Within r²SCAN, Sm₃IrIn₅ [#189] is found to have an energy of formation of -0.72 eV per atom. Ca₂Ir₂Sn [#15] was studied in r²SCAN, where its density equals 8.64 g/cm³, its energy above competing phases equals -5 meV/atom, its cohesive energy equals 4.99 eV/atom and its states at Fermi level equals 0.18 per eV per atom. Within r²SCAN, the (001) surface plane of BaSc₄RuIr₃ [#129] is found to have a surface energy of 0.23 J/m². Within r²SCANh, Sr₇PtSn₈O₂₄ [#99] is found to have a density of 6.69 g/cm³ and an energy above competing phases of 54 meV/atom.